r2SCAN meta-GGA gives Ru [Fm3̄m] (under (111)[11̄0] shear, all other stress components relaxed) a volumetric strain at a shear strain of 1.4% of 0.0 %, a volumetric strain at a shear strain of 3.5% of 0.0 % and a volumetric strain at a shear strain of 7% of 0.2 %. PBEsol on HSE06 geometries predicts that the Si-As pair (Si(Ge)–As(Ge)) in tetragonal GeO₂ (charge 0, spin 1/2, about C2v symmetry, nucleus: Ge with 6 O at 1.87 to 1.92 Å, 2.93 Å from the atom with the most spin) (remark: this charge is never the stable one) has a Voronoi spin population of the atom of 0.010 electrons. r2SCAN meta-GGA predicts that Zn diffusion along the Σ5 (001) twist grain boundary in fcc Cu (remark: this method missed its lab check) has a sum of migration energy along [310] and any defect formation energy of 0.91 eV, a sum of migration energy along [1̄30] and any defect formation energy of 0.90 eV, an activation energy difference relative to bulk diffusion, along the easiest direction of -1.01 eV and a difference between grain-boundary and bulk activation energies plus segregation energy (lowest-barrier direction) of -1.13 eV. r²SCAN+rVV10 gives a free-standing (010) slab of nonpolar orthorhombic (Pbcn) ZrO₂ with 6 cation layers (indexed with a = 5.0 Å, b = 5.6 Å, c = 5.2 Å, coverage of 1 H₂O per 26 Å² on each surface) (remark: not checked against measurements; the Pbcn crystal isn't quite a minimum; it may have no barrier to the lower form; sensitive to the arrangement of H; only metastable; the k-mesh can miss a band edge) an energy from the valence band maximum to the vacuum level (average of both surfaces) of 7.39 eV, an electron affinity averaged over both surfaces of 2.58 eV and a calculated bandgap energy (counting any surface states) of 4.81 eV. rev-vdW-DF2 predicts that an ordered monolayer of the amine C8H19N (R-NH2 → RNH2*, R = octyl) on bare SnO₂(110) in the rutile structure (coverage 3.11 molecules nm⁻², 2 per surface cell) (remark: this kind of calculation missed its lab check; sensitive to the slab's thickness) has a SAM thickness (uncoated surface's top atom to molecules' top atom, H atoms excluded) of 6.2 Å. DD-PBE0 gives N on O's site in amorphous In-Ga-Zn oxide (In:Ga:Zn = 1:2:1) (mean over sites) (remark: a learned potential made the glass; not checked against measurements, and a related check on crystals missed; a single hole may be bound too weakly) an effective electron correlation energy (U) of 0.10 eV. r²SCAN+rVV10 gives the band of the rock of NH2 bonded to two Si (one mode per cell) at the reacting site before the step N-MoF5* + NH3 → N-MoF4(NH2)* + HF (earlier: MoF6 binds at N-H and loses F as HF; one surface proton had also moved) on β-Si₃N₄(0001) surface terminated with 6.0 NH₂ and 6.0 NH per nm² (1.5 nm² surface cell) a weight of the assigned motion in the band of 76 %. HSE06 ΔSCF on r²SCAN+rVV10 geometries predicts that an S atom (bonded to H and C, and to Ge of the surface) of intact adsorbed BuSH on bare Ge(100) p(2×2) surface with tilted dimers (surface concentration Γ = 0.78 nm⁻²) (remark: its lab check passed, but had no case like this; less sure, as electrons probably drifted into a level that the hole pulls down) has a S 2p3/2 core ionization energy (relative to the vacuum level of the surface with no adsorbate, calibrated using one experimental peak) of 169.01 eV. RPBE on r²SCAN geometries predicts that the recoil ejection of HfCl4 from the surface of initially bare amorphous HfO2, then modified (O replaced by 2 Cl: 7.5 per nm²) (kick along the outward normal to the group HfCl4 as a whole with ligands that it shared with its neighbours, which has 2 Hf-Cl and 1 Cl-Hf bonds to the surface and whose Hf lies 1.39 Å below the highest atom, 1.19 nm² cell at 0 K) (remark: not checked against measurements; a learned potential made the glass) has an energy required to fully detach neutral HfCl₄ without re-optimisation of either fragment of 2.60 eV. DD-PBE0 on HSE06 geometries predicts that the C-C pair (C(N)–C(N)) in AlN (charge +3, spin 1/2, about Cs symmetry, nucleus: Al with 4 N at 1.87 to 1.91 Å, 3.8 Å from the atom with the most spin, mean of 2 alike) has a ²⁷Al C_Q of -3.10 MHz and a Voronoi spin population of the atom of 0.002 electrons. optB88-vdW//rev-vdW-DF2 predicts that the reaction NiCp(NO)* → Ni(NO)* + (Cp)* on Ni-terminated δ-Ni2Si(100) (axes b < a < c) precovered with 2.9 N(CH3)2 per nm² (supercell area of 1.05 nm²) (remark: the same calculation in rev-vdW-DF2 missed its lab check on clean surfaces' barriers; the layer rearranges into a higher form than its reference, and a lower one may exist; an adsorbate's ring lies on the surface, and has nearly left its metal; the barrier may be too high, as the path starts above the reactants' lowest state; a lower path, on which other bonds change too, may exist) has an activation energy from the adsorbed reactant of 1.39 eV. r2SCAN meta-GGA predicts that an interfacial O-vacancy–NH complex at the monoclinic HfO₂(001)/amorphous SiO₂ interface (z = 0.2 Å into m-HfO₂, with z = 0 at interface 1) (remark: one site in one model; the defect moves or rebonds away from this site; not checked against measurements) has a binding energy (positive if bound) relative to a free NH radical (Fermi level at the VBM of monoclinic HfO2) of 0.15 eV and a binding energy (positive if bound) relative to a free NH radical (Fermi level at mid-gap of monoclinic HfO2) of 4.63 eV. r²SCAN with half a core hole predicts that an O atom (of a hydroxyl; neighbours In at 2.23 Å (which has 5 O), In at 2.23 Å (5 O), In at 2.27 Å (6 O); H at 0.988 Å; 0.99 Å from the defect) at interstitial H (charge +1; as a hydroxyl; nearest metals In at 2.6 Å, In at 2.8 Å, In at 2.9 Å, In at 2.9 Å and In at 3.1 Å) in amorphous In-Zn-O with In:Zn = 5:1 (remark: such values missed their lab check; a learned potential made the glass) has a ΔE_onset (O K-edge XAS, relative to the same atom without the defect) of 2.44 eV and a defect-induced shift of the same atom's O K-edge absorption centroid of 1.57 eV. PBE0-D3(BJ)//ωB97X-D3(BJ) gives the exchange reaction RuH₂F₃(g) + AlH₃(g) → RuH₃F₂(g) + AlH₂F(g) (remark: not checked against measurements; a species has a lower, rearranged form; a species is a high-lying doublet, not what would really form) a ΔH_rxn at 298 K of -312.4 kJ/mol. optB88-vdW on rev-vdW-DF2 geometries predicts that an ordered monolayer of the carboxylic acid C8H8O2 (R-COOH → RCOO* + ½ H2, R = benzyl) on clean silver (111) surface (coverage 4.63 molecules nm⁻², 2 per surface cell) (remark: not checked against measurements) has a per-molecule reaction energy ΔE_r (from the uncoated surface and gaseous reactant, ΔE_r < 0 favorable) of -0.94 eV. r2SCAN meta-GGA predicts that Si on Ga's site with added H near the interface of Al2O3 on GaN(0001) (d = 0.9 Å into GaN, interface 1: Ga-polar GaN(0001)/Al₂O₃) (remark: one site in one model; not checked against measurements) has a binding energy relative to an isolated H atom with the Fermi level at the conduction band minimum of GaN (positive = bound) of 1.59 eV. r²SCAN with semicore states gives an O atom (bonded to 2 In and 2 Ga at 1.93 to 2.26 Å) in amorphous In-Ga-Zn oxide (In:Ga:Zn = 2:3:1) (defect-free, quenched sample 5) (remark: such values missed their lab check; a learned potential made the glass) a C_Q (e²qQ/h) of ¹⁷O of 2.41 MHz. r²SCAN on r²SCAN+rVV10 geometries predicts that a C atom (bonded to 2 C and N) of intact adsorbed aniline on OH-terminated α-Al₂O₃(0001) with terminal and bridging OH densities of 5.1 and 5.1 nm⁻², respectively (surface concentration Γ = 0.73 nm⁻²) (remark: at best metastable, as a reacted form is lower; a bond of the surface opens) has an atoms-in-molecules (AIM) charge on C in the ground state of 0.14 e, a Bader atomic charge q(C) in the core-hole final state, hole charge counted of -0.90 e and a Bader electrons gained by the adsorbate upon core-hole creation (overestimates the charge transfer) of 0.11. harmonic transition-state theory on rev-vdW-DF2 gives the reaction AlI3* → AlI2* + I* on Al/Sc-terminated Al3Sc(111) precovered with 8.6 Cl per nm² (1.16 nm² cell) (remark: this method missed its lab check on clean surfaces' barriers; the saddle has no imaginary mode on a rigid slab; any barrier to entering the layer is left out; may be too fast, as any rise to the separated fragments isn't counted) a common logarithm of the reaction probability per surface collision from the gas phase at 300 °C, layer blocking not included of -7.2. r²SCAN+rVV10 on r²SCAN geometries predicts that cleavage through a sheet of interstitial C in the (10-10) plane of TaN [P-6m2] (WC-type structure, 2.95 C per nm² or 1 per 4 primitive cells of the plane, neutral cell, cut between atomic planes 1.70 Å apart, with N outermost on one side and Ta on the other) (remark: not checked against measurements; r2SCAN probably overstates the clean faces' magnetism; the clean faces are a reconstruction, which may need heat to form) has an E_seg per C atom (bulk → relaxed cleavage surface, negative values weaken cohesion) of -2.64 eV, a relative change in relaxed W_sep vs. the pure crystal of -25.3 % and a Griffith work of fracture after relaxation (both fracture surfaces together) of 3.69 J/m^2. rev-vdW-DF2 gives the reaction Al(CH3)2Cl* → Al(CH3)Cl* + CH3* on Al-terminated RuAl(100) precovered with 2.5 (EtCp) per nm² (supercell area of 1.61 nm²) (remark: this method missed its lab check on clean surfaces' barriers; the barrier may be too high, as the path starts above the reactants' lowest state; the saddle has no imaginary mode on a rigid slab; the layer rearranges into a higher form than its reference, and a lower one may exist; the search may have missed a lower arrangement of the layer; the clean surface's cell may differ in width) a transition-state energy relative to that on the clean surface, both referenced to the gas phase of 0.93 eV. DFT-LDA predicts that an AP-stacked CdI₂-type CaBr₂ bilayer in the AbC AcB registry (site order: bottom to top, uppercase = anion) (remark: not checked against measurements) has a vertical separation between the closest atomic planes of neighboring layers of 2.982 Å, a Δφ (electrostatic potential in vacuum, above minus below) of -41.4 mV, an interlayer shear mode (SM) frequency for rigid layers of 16.2 cm⁻¹, an ω_LBM (rigid layers) of 31.7 cm⁻¹ and an interlayer electrostatic potential difference (top minus bottom, averaged over each layer's atoms) of -40.2 mV. r²SCAN+rVV10 gives an unsupported (010) nanosheet comprising 6 cationic layers of orthorhombic Pca21-HfO₂ (P ∥ c, bare 2×1 slab cell, 2 Al-for-Hf substitution(s) and 1 O vacancy per 53 Å², dopants mid-film) (remark: not checked against measurements; the doped film is only metastable) an average bond-vector distortion on doping, cation layer 1 counted from the higher-vacuum-level face of the undoped film of 0.03 Å, an average bond-vector distortion on doping, cation layer 2 counted from the higher-vacuum-level face of the undoped film of 0.12 Å, an average bond-vector distortion on doping, cation layer 3 counted from the higher-vacuum-level face of the undoped film of 0.25 Å, an average bond-vector distortion on doping, cation layer 4 counted from the higher-vacuum-level face of the undoped film of 0.53 Å, an average bond-vector distortion on doping, cation layer 5 counted from the higher-vacuum-level face of the undoped film of 0.32 Å and an average bond-vector distortion on doping, cation layer 6 counted from the higher-vacuum-level face of the undoped film of 0.11 Å. collision theory for hard spheres 5 Å across gives the insertion MoOCl₄(g) + GeH₂(g) → MoO(GeH₂Cl)Cl₃(g) (remark: not checked against measurements; no saddle was found, and the real rate may be far lower; one step's saddle wasn't found in DFT; may be far slower at low pressure) an upper limit to log₁₀ k at 100 °C (high-pressure limit, k in cm³ molecule⁻¹ s⁻¹) of -9.5, an upper limit to log₁₀ k at 200 °C (high-pressure limit, k in cm³ molecule⁻¹ s⁻¹) of -9.5, an upper limit to log₁₀ k at 300 °C (high-pressure limit, k in cm³ molecule⁻¹ s⁻¹) of -9.4 and an upper limit to log₁₀ k at 400 °C (high-pressure limit, k in cm³ molecule⁻¹ s⁻¹) of -9.4. PBEsol on HSE06 geometries predicts that the H-S pair (Hᵢ–S(N)) in BN [F4̄3m] (charge +1, spin 1/2, about Cs symmetry, nucleus: S with 4 B at 1.72 to 1.80 Å, part of the defect, 1.72 Å from the atom with the most spin) (remark: this charge is never the stable one) has an e²Qq/h of ³³S of -3.29 MHz and a Voronoi spin population of the atom of 0.042 electrons. r²SCAN+rVV10 gives Cr_1 on Rh(111) (remark: this method missed its lab check on barriers; functionals disagree on its spin; the slab's magnetism may be an artefact) a hopping barrier along the easiest diffusion direction of 0.105 eV. RPBE//r²SCAN+rVV10 gives the etch step (*C)3Si• + Cl2(g) → (*C)3SiCl + Cl(g) (the dangling bond taking Cl from Cl2) on H/4H-SiC(0001) at a coverage of one H on every surface Si site (cell area 0.98 nm²) (remark: not checked against measurements; on the hexagonally stacked one of this polytype's two terraces; without the halogen atom's spin-orbit coupling) an E_rxn (non-interacting products minus non-interacting reactants) of -1.67 eV and a reaction energy ΔE_r (free reactants to adsorbed products, desorption excluded) of -1.78 eV. HISS gives an N vacancy near the interface of Si₃N₄ on polar Al₀.₂₅Ga₀.₇₅N surfaces (a-Si₃N₄, 1.2 Å from interface 1 on metal-polar Al₀.₂₅Ga₀.₇₅N(0001)) (remark: one site in one model; shallow levels aren't counted) a most stable defect charge state with the Fermi energy at the valence-band maximum of Al₀.₂₅Ga₀.₇₅N of 3 e and a thermodynamically stable charge state at E_F = E_CBM in Al₀.₂₅Ga₀.₇₅N of -1 e. RPBE//rev-vdW-DF2 predicts that the reaction SiH3N(CH3)2* → SiH2N(CH3)2* + H* on Si-terminated tetragonal MoSi2(112) precovered with 8.1 Cl per nm² (1.24 nm² cell) (remark: the surface itself rearranges; the layer has a lower arrangement that the search missed; the saddle has no imaginary mode on a rigid slab; may include a further rebuilding of the surface; the reactant is unbound in this method, so this means little) has an activation energy from the adsorbed reactant of 1.94 eV. HSE06 hybrid DFT predicts that substitutional N on an O site with added F near the amorphous SiO₂/amorphous InGaZnO₄ interface (6.5 angstroms inside the InGaZnO₄ (amorphous) from interface 1) (remark: one site in one model) has a total spin moment in charge state +2 of 0.00 μ_B. PBEsol on HSE06 geometries predicts that interstitial H (charge -1; 2.4 Å into the amorphous SiO2 from the interface; nearest its centre are H at 0.0 Å, H at 0.7 Å and O at 2.4 Å) in a stack of SiO₂/Si(111) (remark: atoms' shifts narrowly missed their lab check; one small model of the interface; a bond of the stack has broken) has an initial-state Si 2p BE with the defect minus that without it, for one atom 3.8 Å from the defect center of -0.17 eV. RPBE//rev-vdW-DF2 predicts that the reaction NH3* + F* → NH2* + HF* on Si-terminated ZrSi2(021) (axes c < a < b) (remark: not checked against measurements) has a Δ_rE for separately adsorbed species of 0.55 eV.